Simulation summary

1. amorphous SiO2 with 4.1 OH per 100 Å² of surface, reaction O-H* + PH3 → O-PH2* + H2, supercell area 1.45 nm², p_gas = 10 Pa: transition-state theory on optB88-vdW//r2SCAN+rVV10 (remark: r2SCAN+rVV10 missed its lab check on sticking probabilities; one patch of a glass that a learned potential made; the slab has a lower form) Arrhenius activation energy of the reaction from the adsorbed state (250 °C) 2.76 eV, log10 of the rate constant of the reaction from the adsorbed state in s⁻¹ (250 °C) -15.6, log10 of the reverse rate constant in s⁻¹ (250 °C) -12.6, log10 of the reaction probability per collision (250 °C) -26.1
2. a-InGaZnO4 cooled at a rate of 270 × 10¹² K/s, O atom (bonded to 2 In and 1 Ga at 1.84 to 2.08 Å), quenched, defect-free, sample ID 7: HSE06 on r2SCAN geometries (remark: such values missed their lab check; a learned potential made the glass) quadrupole coupling C_Q of ¹⁷O 5.57 MHz
3. o-HfO2 (Pca2₁, polar), coherent with the (111) plane of the polar phase at -3% biaxial strain, in its own most stable orientation: r2SCAN (remark: not checked against measurements) shortest edge of the pseudocubic cell 4.986 Å, middle edge of the pseudocubic cell 5.005 Å, longest edge of the pseudocubic cell 5.175 Å
4. bare Ru(0001) surface, tetrakis(dimethylamido)hafnium adsorbed on a full inhibitor layer of 1-hexyne (bound by BuCCH → C6H9* + ½ H2; 6.3 per nm²), supercell area 1.57 nm², p_gas = 10 Pa: transition-state theory on r2SCAN+rVV10 (remark: not checked against measurements; with estimated vibrations) log10 of the equilibrium fractional coverage by the intact molecule, ignoring reactions (250 °C) -9.9